{"compound": "the third transition state in the aqueous cleavage of the Ge-H bond of Ge(SiH3)F2-H (a cluster model of SiGe) by OH⁻", "system": "3 further explicit waters, etchant at 1 mol/L, associative path; at this point: H transfer", "method": "B3LYP-D4/C-PCM", "d(Ge–H) for the bond to the leaving group [Å]": 3.446, "abs(ν_imag) [1/cm]": 751}
{"compound": "Ge(OH)3-H in water", "system": "pre-attack state, target bond denoted by the dash", "method": "B3LYP-D4/C-PCM", "d(Ge–H) for the bond to the leaving group [Å]": 1.523}
{"compound": "gaseous GeH2(tBu)", "system": "name: (tert-butyl)dihydridogermanium", "method": "ωB97X-D3(BJ)", "germanium–hydrogen distance (centre to ligand) [Å]": 1.551, "germanium–carbon distance (centre to ligand) [Å]": 1.981, "∠C–Ge–H [deg]": 110, "angle subtended at Ge by two H atoms [deg]": 109}
{"compound": "gaseous GeH(OH)2", "system": "name: hydridodihydroxogermanium", "method": "ωB97X-D3(BJ)", "germanium–hydrogen distance (centre to ligand) [Å]": 1.561, "minimum Ge–O distance between central atom and ligand [Å]": 1.774, "maximum Ge–O distance (central atom to ligand) [Å]": 1.790, "smallest H–Ge–O bond angle [deg]": 105, "maximum H–Ge–O valence angle [deg]": 111, "angle subtended at Ge by two O atoms [deg]": 103}
{"compound": "transition state for gas-phase ligand exchange between GeH4 and SiH2Cl2 to give GeH3Cl and SiH3Cl", "system": "via the spin-singlet route", "method": "ωB97X-D3(BJ)", "distance between the Ge and H atoms of the bond being broken [Å]": 1.76, "Ge-H Mayer bond order (breaking bond)": 0.37, "distance between the Si and Cl atoms of the bond being broken [Å]": 2.44, "Si-Cl Mayer bond order (breaking bond)": 0.56, "r_Ge–Cl (forming bond) [Å]": 2.57, "Mayer bond order (MBO) of the Ge–Cl bond being formed": 0.43}
{"compound": "gaseous GeH3(NCO)", "system": "name: (isocyanato)germane", "method": "ωB97X-D3(BJ)", "germanium–hydrogen distance (centre to ligand) [Å]": 1.531, "distance between Ge and N [Å]": 1.838, "min ∠H-Ge-H [deg]": 111, "∠(H–Ge–H)_max [deg]": 112, "smallest H–Ge–N bond angle [deg]": 107, "maximum H–Ge–N valence angle [deg]": 108}
{"compound": "gaseous GeH3⁺", "system": "singlet, cation of: germyl radical", "method": "ωB97X-D3(BJ)", "germanium–hydrogen distance (centre to ligand) [Å]": 1.517, "angle subtended at Ge by two H atoms [deg]": 120}
{"compound": "the gas-phase protolysis GeH4 + N2H4 → GeH3NHNH2 + H2", "method": "ωB97X-D3(BJ)", "Ge–H interatomic distance for the bond that reacts in the first reactant [Å]": 1.53, "Mayer's bond order for the reacting germanium-hydrogen bond in the first-listed reactant": 0.96, "atomic charge of Ge in the first reactant from Hirshfeld population analysis [e]": 0.24, "reacting H-N bond distance in reactant 2 [Å]": 1.02, "Mayer bond order of the second reactant's reacting hydrogen–nitrogen bond": 0.99}
{"compound": "gaseous GeHF2Cl⁺", "system": "doublet, cation of: chlorodifluorogermane", "method": "ωB97X-D3(BJ)", "distance between Ge and H [Å]": 1.508, "germanium–fluorine distance (centre to ligand) [Å]": 1.678, "distance between Ge and Cl [Å]": 2.399, "smallest Cl–Ge–F bond angle [deg]": 92, "maximum Cl–Ge–F valence angle [deg]": 98, "∠Cl–Ge–H [deg]": 107}
{"compound": "the transition state in the aqueous oxidation of the Ge-H bond of Ge(GeH3)2(SiH3)-H (a cluster model of SiGe) by HO2⁻", "system": "3 further explicit waters, etchant at 1 mol/L, one-step oxidation; at this point: Ge-O forms, H-O forms, Ge-H breaks and O-O breaks", "method": "B3LYP-D4/C-PCM", "d(Ge–H) for the bond to the leaving group [Å]": 1.662, "abs(ν_imag) [1/cm]": 734, "length of the partially formed Ge-O bond [Å]": 2.880, "angle between the incoming and leaving groups at the reaction center [deg]": 11}
{"compound": "the transition state in the aqueous cleavage of the Ge-H bond of GeH2(SiH3)-H (a cluster model of SiGe) by HF2⁻", "system": "3 further explicit waters, etchant at 1 mol/L, direct path with no adduct; at this point: Ge-F forms, Ge-H breaks and H transfer", "method": "B3LYP-D4/C-PCM", "d(Ge–H) for the bond to the leaving group [Å]": 1.918, "abs(ν_imag) [1/cm]": 459, "length of the partially formed Ge-F bond [Å]": 1.977, "angle between the incoming and leaving groups at the reaction center [deg]": 177}
{"compound": "the intermediate in the aqueous cleavage of the Ge-H bond of Ge(SiH3)F2-H (a cluster model of SiGe) by water", "system": "3 further explicit waters, in pure water, associative path; at this point: adduct", "method": "B3LYP-D4/C-PCM", "d(Ge–H) for the bond to the leaving group [Å]": 1.534, "internuclear separation R(Ge–O) of the new bond [Å]": 1.857, "angle θ between the newly formed bond and the bond to the leaving group (LG) [deg]": 114}
{"compound": "gaseous GeH3(SH)", "method": "PBE0-D3(BJ)", "distance from the central Ge to the ligand H atom [Å]": 1.527, "distance from the central Ge to the ligand S atom [Å]": 2.222, "IAO charge on the central Ge [e]": 0.46, "Bader partial charge on the Ge centre [e]": 1.42}
{"compound": "gaseous GeH2(CF3)", "system": "name: dihydrido(trifluoromethyl)germanium", "method": "ωB97X-D3(BJ)", "germanium–hydrogen distance (centre to ligand) [Å]": 1.536, "distance between Ge and C [Å]": 2.012, "smallest C–Ge–H bond angle [deg]": 107, "maximum C–Ge–H valence angle [deg]": 108, "angle subtended at Ge by two H atoms [deg]": 113}
{"compound": "second intermediate in the aqueous cleavage of the Ge-H bond of GeF3-H by HF2⁻", "system": "3 further explicit waters, etchant at 1 mol/L, associative path; at this point: adduct", "method": "B3LYP-D4/C-PCM", "d(Ge–H) for the bond to the leaving group [Å]": 1.540}